DFT-HSE06 run on Ti3Ni in Pm-3n, Mo substituting for Ti, 1 in 24 (remark: doubtful: it includes the strain energy of another functional's geometry) finished: ΔE_sub = -0.26 eV
PET-OMat-S (machine-learned potential) run on V2Ti2GeSi in P4mm, No. 99, Mo_{V}, 1 of 8 replaced finished: ΔE_sub = 0.25 eV
DFT-PBEsol run on CuPt6Hf in P4/mmm, No. 123, Mn_{Cu}, 1 of 4 replaced finished: ΔE_sub = -0.76 eV
OFR2 run on ZrCuScSe4 in Imma, No. 74, Ti_{Sc}, 1 of 4 replaced (remark: doubtful: it includes the strain energy of another functional's geometry) finished: ΔE_sub = 1.46 eV
MACE-MPA-0 (machine-learned potential) run on 3R-InCuO2, Br_{O}, 1 of 14 replaced finished: ΔE_sub = 3.02 eV
MACE-MPA-0 (machine-learned potential) run on AlGaAs2 in P-3m1, No. 164, Zn_{Ga}, 1 of 9 replaced finished: ΔE_sub = 0.22 eV
r²SCAN+rVV10 run on Nb4Hf3C2N5 in P1, No. 1, P_{N} (site 3 of 5), 1 of 10 replaced finished: ΔE_sub = 3.38 eV
DFT-PBEsol run on RuLaBa2O6 in R-3, No. 148, C_{O}, 1 of 18 replaced (remark: not the ground state) finished: ΔE_sub = 5.61 eV
DFT (LDA) run on Al2HgPo4 in I-4, No. 82, Br_{Po}, 1 of 20 replaced (remark: doubtful: it includes the strain energy of another functional's geometry) finished: ΔE_sub = -0.76 eV
DFT-HSE06 run on SrMg2Bi2 in P-1, Ca substituting for Sr, 1 in 5 (remark: doubtful: it includes the strain energy of another functional's geometry) finished: ΔE_sub = 0.44 eV
DFT-r2SCAN run on Sn3Mg4Ba2Sb in P-4m2, No. 115, Si_{Sb}, 1 of 4 replaced finished: ΔE_sub = 1.19 eV
PET-MAD-S 1.6 (machine-learned potential) run on Pb7STe6 in C2/m, Na substituting for Pb (site 4 of 4), 1 in 21 finished: ΔE_sub = -1.22 eV
r²SCAN-L run on CsSrF3 in Pm-3m, Cl substituting for F, 1 in 21 (remark: doubtful: it includes the strain energy of another functional's geometry) finished: ΔE_sub = 1.90 eV
MACE-MPA-0 (machine-learned potential) run on HfSc4Y in Amm2, No. 38, Ta_{Y}, 1 of 6 replaced finished: ΔE_sub = 0.49 eV
DFT-r2SCAN run on FeSi in Pm-3m, No. 221, Pt_{Fe}, 1 of 16 replaced finished: ΔE_sub = 1.53 eV
DFT-HSE06 run on Ru2As3P in Pm, No. 6, Co_{Ru} (next to 5 As and 1 P), 1 of 8 replaced (remark: doubtful: it includes the strain energy of another functional's geometry) finished: ΔE_sub = 0.98 eV